Simulation summary

Within PW91, the (111) facet of fcc palladium (9.0 Å film) is found to have a density of electronic states g(E) within roughly 0.2 eV on either side of the Fermi level of 2.089 states/eV per atom.

Within GGA-PBE, the (11-20) surface of ZrTaCN [R3m] (9.6 Å film) is found to have a density of electronic states g(E) within roughly 0.2 eV on either side of the Fermi level of 0.299 states/eV per atom.

Within GGA-PBE, the (100) facet of orthorhombic MnCoSi (5.7 Å film) is found to have a density of electronic states g(E) within roughly 0.2 eV on either side of the Fermi level of 0.567 states/eV per atom, a spin polarization around the Fermi energy of -11.94 % and a maximum local spin moment of 3.294 Bohr magnetons.

The (11-20) facet of NbCrAlC [#187] (6.0 Å film) was studied in GGA-PBEsol, where its density of electronic states g(E) within roughly 0.2 eV on either side of the Fermi level equals 0.667 states/eV per atom, its spin polarization around the Fermi energy equals 11.50 % and its maximum local spin moment equals 1.638 Bohr magnetons.

A sheet of NbWMoS6 [Cm] (1 layer) was studied in PBE+D3(BJ), where its density of electronic states g(E) within roughly 0.2 eV on either side of the Fermi level equals 0.376 states/eV per atom.

Within GGA-PBEsol, the (11-20) facet of CoAuIn2Al2 [#166] (4.2 Å film) is found to have a density of electronic states g(E) within roughly 0.2 eV on either side of the Fermi level of 0.672 states/eV per atom.

Within GGA-PBEsol, the (100) facet of Fe2Co4Ni [#12] (9.9 Å film) is found to have a density of electronic states g(E) within roughly 0.2 eV on either side of the Fermi level of 1.093 states/eV per atom, a spin polarization around the Fermi energy of -66.02 % and a maximum local spin moment of 2.641 Bohr magnetons.

Within GGA-PBE, the (10-10) facet of hexagonal rhenium diboride (7.5 Å film) is found to have a density of electronic states g(E) within roughly 0.2 eV on either side of the Fermi level of 0.301 states/eV per atom.

Within GGA-PBEsol, the (100) facet of AgPt3Au2 [#5] (7.0 Å film) is found to have a density of electronic states g(E) within roughly 0.2 eV on either side of the Fermi level of 0.839 states/eV per atom.

Within r²SCAN, the (001) surface of Sn [Cmce] (9.7 Å film) (remark: doubtful) is found to have a density of electronic states g(E) within roughly 0.2 eV on either side of the Fermi level of 0.507 states/eV per atom.

A 2D form of 1T-titanium ditelluride [#164] (2 layers) was studied in PBE+D3(BJ), where its density of electronic states g(E) within roughly 0.2 eV on either side of the Fermi level equals 0.471 states/eV per atom.

Within GGA-PBEsol, the (001) surface of RhO2 [P42/mnm] (7.7 Å film) is found to have a density of electronic states g(E) within roughly 0.2 eV on either side of the Fermi level of 0.878 states/eV per atom.

The (110) facet of B2 MgY [#221] (13.4 Å film) was studied in LDA, where its density of electronic states g(E) within roughly 0.2 eV on either side of the Fermi level equals 1.157 states/eV per atom.

The (10-11) surface of Ba2P [R-3m] (15.6 Å film) was studied in GGA-PBEsol, where its density of electronic states g(E) within roughly 0.2 eV on either side of the Fermi level equals 0.591 states/eV per atom.

Within r²SCAN, a film, in (100) orientation, of manganese aluminum germanide (about 10 Å thick, with Cr for the outermost Mn) is found to have a density of electronic states g(E) within roughly 0.2 eV on either side of the Fermi level of 0.520 states/eV per atom, a spin polarization around the Fermi energy of 11.13 % and a maximum local spin moment of 3.295 Bohr magnetons.

Within GGA-PBE, the (001) surface of NiAl4 [I4/m] (3.9 Å film) (remark: doubtful) is found to have a density of electronic states g(E) within roughly 0.2 eV on either side of the Fermi level of 0.734 states/eV per atom.

MnFeGe2 [#4] was studied in GGA-PBEsol, where its density of electronic states g(E) within roughly 0.2 eV on either side of the Fermi level equals 0.729 states/eV per atom, its spin polarization around the Fermi energy equals -59.69 % and its maximum local spin moment equals 1.845 Bohr magnetons.

Within GGA-PBE, a film, in (11-20) orientation, of nickel (about 8 Å thick, with Fe for the outermost Ni) is found to have a density of electronic states g(E) within roughly 0.2 eV on either side of the Fermi level of 1.319 states/eV per atom, a spin polarization around the Fermi energy of -66.29 % and a maximum local spin moment of 2.947 Bohr magnetons.

The (010) facet of Na6ZnGe2 [#12] (7.8 Å film) was studied in PBEsol+D3(BJ), where its density of electronic states g(E) within roughly 0.2 eV on either side of the Fermi level equals 0.366 states/eV per atom.

Within GGA-PBEsol, the (11-20) facet of NbVC [#156] (4.5 Å film) is found to have a density of electronic states g(E) within roughly 0.2 eV on either side of the Fermi level of 0.894 states/eV per atom.

Within GGA-PBEsol, the (11-20) surface of TiAl [P-6m2] (7.1 Å film) is found to have a density of electronic states g(E) within roughly 0.2 eV on either side of the Fermi level of 0.908 states/eV per atom.

A sheet of 3R-NbS2 [R3m] (4 layers) was studied in r²SCAN, where its density of electronic states g(E) within roughly 0.2 eV on either side of the Fermi level equals 0.833 states/eV per atom.

Within GGA-PBE, the (110) facet of Fe2Ni [#139] (5.3 Å film) is found to have a density of electronic states g(E) within roughly 0.2 eV on either side of the Fermi level of 1.134 states/eV per atom, a spin polarization around the Fermi energy of -67.37 % and a maximum local spin moment of 2.896 Bohr magnetons.

The (101) facet of LaMn2Ge2 [#139] (7.5 Å film) was studied in GGA-PBE, where its density of electronic states g(E) within roughly 0.2 eV on either side of the Fermi level equals 0.738 states/eV per atom, its spin polarization around the Fermi energy equals -10.41 % and its maximum local spin moment equals 3.212 Bohr magnetons.